MACE-MPA-0 (machine-learned potential) predicts that tetragonal TaSbO$_5$ (No. 107) has a lowest optical phonon frequency at Γ (imaginary shown as negative) of -151.1 1/cm.
PET-MAD-S 1.6 (machine-learned potential) gives trigonal GaAlAsSb (No. 156) (biaxially strained by -1.5% in the (0001) plane, cell otherwise fixed) a lowest optical phonon frequency at Γ (imaginary shown as negative) of 56.35 1/cm.